DFT results

Crystal, System, Method, σ_n at ε = 0% [GPa], σ_n at ε = 3% [GPa], σ_n at ε = 6% [GPa], σ_n at ε = 9% [GPa], σ_n at ε = 12% [GPa], σ_n at ε = 13.5% [GPa]
Σ3 (11-1)/(-1-15)[1-10] asymmetric tilt grain boundary in fcc Cu, "pulled along its normal at 0 K with the lateral lattice held, 39-site bicrystal 2.5 Å across at its narrowest with boundaries 14 Å apart, 450 eV cutoff, strain counted from the clean bicrystal's length, tension positive", DFT-r2SCAN, -0.2, 5.9, 10.7, 13.7, 15.8, 16.9